compound; space group; case; functional; formation energy of a pair of neighbouring anti-site defects [eV]
Ti3Rh5; Pbam; Rh and Ti on each other's sites, charge: 0; r²SCAN; 1.95
monoclinic Tm3FeSi3; C2/m; Fe and Si on each other's sites, charge: 0; r²SCAN; 1.79
foordite tin niobate; -; Nb and Sn on each other's sites, charge: 0; r²SCAN; 3.61
orthorhombic indium molybdate; -; In and Mo on each other's sites, charge: 0; r²SCAN; 4.96